DFT results

| compound | space group | method | mean atomic volume [Å³ per atom] |
|---|---|---|---|
| Sc6PtAuIn4 | I4/mmm | HSE | 21.3 |